AlCu5Ni6 [Immm, no. 71], -1% [010] uniaxial strain | PBEsol | volume 10.9 Å³ per atom
Fe2S3N [C2/m, no. 12], C2/m ordering, 50% unlike pairs | r2SCAN+rVV10 | volume 11.8 Å³ per atom
Ga2Al2In2Te5Se [Cm, no. 8] | rev-vdW-DF2 | volume 31.6 Å³ per atom
Pd5ReSi [P4/mmm, no. 123] | PET-OMat-S (machine-learned potential) | volume 15.2 Å³ per atom
MoW2SiC4 [P3m1, no. 156], P3m1 ordering, 40% unlike pairs | PET-MAD-S 1.6 (machine-learned potential) | volume 12.0 Å³ per atom
GaCu2AgS4 [Pmn21, no. 31], -2% [001] uniaxial strain | PET-OMAD-S (machine-learned potential) | volume 18.7 Å³ per atom
La2MnO4 [Fmmm] | CHGNet 0.3.0 (machine-learned potential) | volume 14.7 Å³ per atom
GaRu2Sc3 [P4/mmm, no. 123], +1% isotropic strain within the (001) plane | r²SCAN | volume 17.3 Å³ per atom